r2SCAN gives HfGe2 on InAlP2(001) an interfacial energy of -0.28 J/m².